Compound; Case; Theory; Distance from K to O (the 3 nearest O among the neighbors of K and of its starting site) [Å]; Stretching force constant between K and O (the 3 nearest O among the neighbors of K and of its starting site) [eV/Å²]; Distance from K to O (the 4th to 6th nearest O among the neighbors of K and of its starting site) [Å]; Stretching force constant between K and O (the 4th to 6th nearest O among the neighbors of K and of its starting site) [eV/Å²]
corundum (alumina); potassium at the aluminum position, net charge -2, off-centre K in the optimised geometry; r2SCAN; 2.16; 11.8; 2.50; 2.4